DFT results

silicon substituting for hafnium near the interface of amorphous HfO₂ on amorphous SiO₂, 0.3 Å into the amorphous HfO2 from interface 2, at a site bonded to 7 O by DFT (r2SCAN) (remark: one site in one model; the glass itself may hold the carrier; involves a charge at which the stack's own anions bond to each other; not converged with the cell's size; the same calculation in HSE06 missed its lab check) -> transition level above valence band of amorphous HfO2 (+2/0) 0.20 eV